[r2SCAN meta-GGA] monoclinic PdCo2Pt5Ni2 (space group P2/m), uniaxial strain ∥ [100]: -1%: electronic density of states near the Fermi level (within about 0.2 eV) = 0.829 states/eV per atom, spin polarization P close to the Fermi level = -51.61 %, largest atomic spin magnetic moment = 2.207 μ_B, E_strain = 1.150 meV per atom, tension-positive uniaxial stress = -2.741 GPa
[DFT (PBEsol)] NiSiP2 (space group P-4m2), -1% biaxial strain in the (001) plane: electronic density of states near the Fermi level (within about 0.2 eV) = 0.361 states/eV per atom, mean Fermi velocity ⟨vF⟩ = 5.277 10⁵ m/s, E_strain = 1.145 meV per atom, average in-plane stress (tensile positive) = -1.262 GPa
[r2SCAN meta-GGA] Ti2GeN (space group P63/mmc), +4.5% shear strain between [0001] and [1-100]: electronic density of states near the Fermi level (within about 0.2 eV) = 0.504 states/eV per atom, E_strain = 10.47 meV per atom, shear stress τ = 5.799 GPa
[DFT (PBEsol)] hexagonal Mo4SiC2P (space group P-6m2): electronic density of states near the Fermi level (within about 0.2 eV) = 0.625 states/eV per atom